[DFT (r2SCAN)] RbPbGaF6 (P312): nearest-neighbour bond length d(Ga–F) = 1.91 Å, nearest-neighbour bond length d(Pb–F) = 2.45 Å, nearest-neighbour bond length d(Rb–F) = 2.85 Å
[DFT (r2SCAN)] LaAu2InSn (P4/nmm): nearest-neighbour bond length d(Au–Sn) = 2.63 Å, nearest-neighbour bond length d(Au–In) = 2.77 Å, nearest-neighbour bond length d(La–Sn) = 3.47 Å